[PBEsol] Hf₄NbC₅ (space group C2/m) (remark: doubtful: it relaxed to a cell whose proportions differ from the given one's by over 8%): DOS within ~0.4 eV of E_F = 0.217 states/eV per atom
[r2SCAN] In3NPSb (space group Cm), neutral Sb-on-P antisite (site 2 of 2), 36-atom cell: DOS within ~0.4 eV of E_F = 0.130 states/eV per atom